BaPdSb2 (Cmcm), r2SCAN structure, axes a < c < b by PBEsol + Boltzmann transport with a constant mean free path (remark: the same calculation in r2SCAN missed its lab check; without dispersion, so weakly bound layers or chains may lie too far apart; so anisotropic that a polycrystal's value can lie far from the mean) -> ordinary weak-field Hall coefficient at 295 K (negative if electron-like) (field along a) -6.60 ×10⁻¹⁰ m³/C, ordinary weak-field Hall coefficient at 295 K (negative if electron-like) (field along b) 3.25 ×10⁻¹⁰ m³/C, ordinary weak-field Hall coefficient at 295 K (negative if electron-like) (field along c) 21.1 ×10⁻¹⁰ m³/C, ordinary weak-field Hall coefficient at 295 K (negative if electron-like) (averaged over directions) 5.92 ×10⁻¹⁰ m³/C
N on O's site in amorphous In-Zn oxide (In:Zn = 1:2), at an O site originally bonded to Zn at 1.86 Å, Zn at 1.90 Å, Zn at 1.90 Å by HSE06 (remark: a learned potential made the glass; not checked against measurements, and a related check on crystals missed; a single hole may be bound too weakly; one site in one model) -> effective correlation energy U 0.16 eV
dissociative electron capture by IrCl3(NH2) in the gas phase giving IrCl3 + NH2⁻ by CCSD(T)//ωB97X-D3(BJ) (remark: not checked against measurements) -> thermochemical threshold energy at 0 K 1.93 eV
a 5-layer stack of WS2 in AbA BcB AbA BcB AbA stacking, sites lettered from the bottom, anions in capitals by rev-vdW-DF2 (remark: not checked against measurements) -> valence band maximum relative to the vacuum above -5.323 eV, conduction band minimum relative to the vacuum above -4.238 eV
C$_{2}$H$_{2}$* → CHC* + H* on Al-terminated θ-CuAl$_{2}$(001) with 13.7 O/nm² preadsorbed, surface cell area 1.46 nm² by rev-vdW-DF2 (remark: the layer has a lower arrangement that the search missed; the surface itself rearranges; counts from the reactant's rearranged layer; may include a further rebuilding of the surface) -> C-H distance in the transition state (breaking bond) 1.74 Å, magnitude of the transition state's imaginary frequency (rigid slab) 487 cm-1, net Bader charge on the adsorbate in the transition state -1.58 e, zero-point correction to the forward barrier -0.16 eV
reaction Ru(acac)2(CO)2(g) + 2 O3(g) → Ru(s) + 12 CO(g) + 7 H2(g), acac: acetylacetonate by CCSD(T) with measured sublimation enthalpies -> reaction enthalpy at 298 K -5.80 eV
amorphous 1:1:2 indium-gallium-zinc oxide, Zn atom (bonded to 4 O; 3.96 Å from the defect) at interstitial H (charge +1; as a hydroxyl; nearest metals Ga at 2.4 Å, Zn at 2.5 Å, Zn at 2.6 Å, Zn at 2.8 Å and Ga at 2.9 Å) by r2SCAN (remark: such values missed their lab check; a learned potential made the glass) -> quadrupole coupling C_Q of ⁶⁷Zn -29.0 MHz, field-gradient asymmetry η 0.47
amorphous InGaZnO4 of low density (5.24 g/cm³), Ga atom (bonded to 4 O at 1.80 to 1.91 Å), defect-free, quenched sample 5 by r²SCAN with semicore states (remark: such values missed their lab check; a learned potential made the glass) -> quadrupole coupling C_Q of ⁷¹Ga 19.7 MHz
polar orthorhombic (Pca21) HfO$_{2}$ with Al on 6.25% of the cation sites and compensating vacancies on 1.56% of the O sites, zero stress, single Hf$_{30}$Al$_{2}$O$_{63}$ SQS, single domain, axis 1 ∥ long axis, axis 3 ∥ P (fluorite reference) by r2SCAN (remark: not checked against measurements) -> piezoelectric constant d33 -1.4 pm/V, piezoelectric constant d31 -5.6 pm/V, piezoelectric constant d32 -1.7 pm/V, piezoelectric constant d15 -6.2 pm/V, piezoelectric constant d24 11.3 pm/V, piezoelectric constant d33,f of a clamped film (along c) -3.17 pm/V
an adatom of Au on free-standing monolayer h-BN by rev-vdW-DF2 -> most stable charge with Fermi level in mid gap 0.00 e
GaAs, $\mathrm{W_{i}}$ center, charge 0, atom: Ga with 4 As at 2.41 to 2.50 Å and 1 W at 2.56 Å, 2.6 Å from the defect by r²SCAN ΔSCF (remark: such values missed their lab check, which had only other elements; one k-point can split like atoms by about 0.3 eV) -> core-level Ga 2p binding-energy shift (relative to the perfect crystal) -0.20 eV, initial-state part of the Ga 2p shift (relative to the perfect crystal) -0.09 eV, final-state (screening) part of the Ga 2p shift (relative to the perfect crystal) -0.11 eV
Ti-substituted HfO$_{2}$ (monoclinic, P21/c) with a Ti cation fraction of 9.38%, unstressed, disorder represented by a single Hf$_{29}$Ti$_{3}$O$_{64}$ quasirandom cell by r²SCAN+rVV10 -> density 9.735 g/cm³, effective polar phonon frequency 339 cm-1
YF(OH)(H$_{2}$O)$_{6}$⁺ (aq), triangular dodecahedron, spin multiplicity 1 by B3LYP-D4/C-PCM with no outer waters -> bond length from Y to F 2.128 Å, bond length from Y to hydroxide 2.185 Å, shortest bond length from Y to water 2.462 Å, longest bond length from Y to water 2.530 Å
TiN (Fm-3m), free-standing 1.1 nm thick (111) film, 9 atomic layers, both faces Ti-terminated, 300 K, current along [10-1] by PBEsol on rescaled r²SCAN geometries (remark: not checked against measurements) -> ballistic conductance per width (Fermi level shifted by -0.2 eV) 7.23 G₀/nm, ballistic conductance per width (Fermi level shifted by -0.1 eV) 8.46 G₀/nm, ballistic conductance per width (Fermi level shifted by +0.1 eV) 10.3 G₀/nm, ballistic conductance per width (Fermi level shifted by +0.2 eV) 10.3 G₀/nm
isolated neutral Na–La diatomic system, lowest-energy electronic solution found, classical scattering integral over the repulsive part of the pair potential, Na impact on La at rest, energy as E$_{lab}$ by scalar-relativistic r²SCAN (remark: not checked against measurements) -> nuclear stopping cross section (at 117 eV) 111 eV Å², nuclear stopping cross section (at 350 eV) 188 eV Å², nuclear stopping cross section (at 1166 eV) 318 eV Å², nuclear stopping cross section (at 3497 eV) 449 eV Å²
MgCp2 adsorbed on α-quartz SiO2(0001) with 9.7 geminal silanols per nm², not dissociated, surface concentration 0.70E14 cm-2 by rev-vdW-DF2//r²SCAN+rVV10 (remark: the same calculation in r2SCAN+rVV10 missed its lab check) -> adsorption energy (negative if bound) -0.38 eV
C2* → 2 C* on the Al-terminated Al$_{3}$Ti(110) surface by rev-vdW-DF2 (remark: the saddle has no imaginary mode on a rigid slab) -> C-C distance in the transition state (breaking bond) 2.23 Å, net Bader charge on the adsorbate in the transition state -3.77 e, zero-point correction to the forward barrier -0.02 eV
hydrogenated amorphous silicon-carbon alloy (a-SiC:H) with 42 at.% H (model composition Si$_{40}$C$_{44}$H$_{60}$), one H2O molecule, diffusion bottleneck in a single cell, Si9C9 ring, centred 1.53 Å from the closest atom of the pristine glass, closest contact H···H at 1.79 Å by r²SCAN on r²SCAN+rVV10 geometries (remark: not checked against measurements; the glass is a bond-switching model) -> barrier to permeation (highest point of the easiest path through the glass, relative to the free gas) 1.17 eV, barrier to diffusion (highest point of the easiest path through the glass, relative to the lowest site) 1.46 eV
gas-phase electron-impact dissociative ionization e + MoF$_{5}$(NH$_{2}$) → MoF$_{4}$(NH$_{2}$)⁺ + F + 2e by CCSD(T)//ωB97X-D3(BJ) (remark: not checked against measurements; some of this molecule's thresholds have a large triples correction) -> thermochemical threshold energy at 0 K 12.68 eV
C$_{2}$H$_{2}$* + O* → CHC* + OH* on Mo(111) by r²SCAN+rVV10//rev-vdW-DF2 (remark: the same calculation in rev-vdW-DF2 missed its lab check) -> activation barrier from the separately adsorbed reactants 1.26 eV
bare W(110), reaction [C4H3N]H* + Hf(NMe2)4 → [C4H3N]Hf(NMe2)3* + HNMe2 (Hf(NMe2)4 = tetrakis(dimethylamido)hafnium) at a full inhibitor layer of pyrrole (bound by pyrrole → C4H4N* + ½ H2; 4.7 per nm²), 1.48 nm² cell by optB88-vdW//r²SCAN+rVV10 (remark: not checked against measurements) -> reaction energy (from the separated reactants to the adsorbed products) -0.35 eV, reaction energy (from the separated reactants to the separated products) 0.30 eV
clean (111) surface of platinum, one impact of a neutral 6.8 eV Xe atom, 30° off-normal incidence, aimed along a line 1.38 Å from one top-layer Pt atom and 1.12 Å from another, substrate temperature 0 K by r²SCAN molecular dynamics (remark: one trajectory, not a mean) -> kinetic energy of the atoms that stay (at the run's end, after 395 fs) 1.35 eV, gain in potential energy (at the run's end, after 395 fs) 1.35 eV, energy carried off by the damping that stands for the surrounding solid (at the run's end, after 395 fs) 0.82 eV
monoclinic YAl$_{3}$N$_{4}$ (Cm), $\mathrm{Na_{i}}$ center, ordered alloy by HSE06 -> distance from the Na atom to its nearest neighbour, N (charge +1) 2.30 Å
CoSi (P213), O migration by the interstitial mechanism, under 1 bar each of H2O and H2, as if the solution stayed dilute and no compound formed by PBEsol + harmonic transition-state theory on rescaled r²SCAN geometries and vibrations (remark: not checked against measurements) -> log10 of the permeability in atoms/(m s) (100 °C) -41.7, log10 of the permeability in atoms/(m s) (400 °C) -14.2, log10 of the permeability in atoms/(m s) (800 °C) -1.2
amorphous In-Ga-Zn oxide (In:Ga:Zn = 1:2:1), In atom (bonded to 5 O at 2.08 to 2.27 Å), defect-free, quenched sample 3 by LAK on r²SCAN geometries (remark: such values missed their lab check, which had only other elements; a learned potential made the glass; the sign means little, as η is near 1) -> quadrupole coupling C_Q of ¹¹⁵In -110 MHz
wurtzite-structure AlN with 33.3% of its cation sites occupied by Y, (0001) film, +1% biaxial strain, one Al$_{32}$Y$_{16}$N$_{48}$ SQS by LDA (remark: not checked against measurements) -> static permittivity perpendicular to c (at fixed strain) 10.84, static permittivity along c (at fixed strain) 14.83
gas-phase ion-pair formation e⁻ + SnH3(iPr) → SnH2(iPr)⁺ + H⁻ + e⁻ by PBE0-D3(BJ)//ωB97X-D3(BJ) (remark: not checked against measurements) -> thermochemical threshold energy at 0 K 9.41 eV
EtNH2 adsorbed on bare NiSi(010), in the setting Pnma, whose b is the shortest axis, not dissociated, surface concentration 0.89E14 cm-2 by vdW-DF2 (remark: not checked against measurements; the thin slab distorts; the surface is metastable, as it has a lower form) -> adsorption energy (negative if bound) -1.04 eV
orthorhombic ZrAl (Cmcm), randomly placed Zr vacancies, 6.2 defects per 100 lattice sites, i.e. 12% of the Zr sublattice by PBEsol (remark: many defects may have changed form on relaxing) -> density 4.74 g/cm³, volume change from the perfect crystal with as many sites (uncertain by 0.5 points or more) -2.6 %
aqueous conversion of [BiCl3(H2O)3] (octahedral, singlet) to [BiCl3(H2O)2] (square pyramidal, singlet), reaction balanced with liquid water by r²SCAN-D4/SMD//B3LYP-D4 with no outer waters (remark: not checked against measurements) -> standard Gibbs energy change at 25 °C -7.7 kJ/mol
gaseous RuCl2, name: ruthenium dichloride by binary-encounter-Bethe (BEB) theory on Hartree-Fock orbitals with an ωB97M-V threshold (remark: not checked against measurements; Hartree-Fock's electronic state may differ from DFT's) -> total electron-impact ionization cross section at 100 eV 10.5 Å², total electron-impact ionization cross section at 200 eV 8.32 Å², total electron-impact ionization cross section at 500 eV 4.90 Å², total electron-impact ionization cross section at 1000 eV 2.98 Å²
clean Ge(001)-(2×1) apart from the reaction site, reaction H* + Cl* → HCl(g) (recombinative desorption) at neighbouring atoms of two dimers in one row (Ge-H and Sn-Cl), 2.56 nm² surface cell by r²SCAN+rVV10 (remark: not checked against measurements) -> reaction energy (to the separated products) 1.66 eV, reaction energy (to the adsorbed products, before desorption) 1.30 eV, desorption energy of the gaseous product 0.35 eV